| formula | space group | experiment | functional | formation enthalpy [eV/atom] |
|---|---|---|---|---|
| In4AlP5 | R3m | - | PBEsol | -0.27 |
| rhombohedral LiHF2 | R-3m | formation enthalpy -945.3 kJ/mol (298 K) | PBEsol | -2.38 |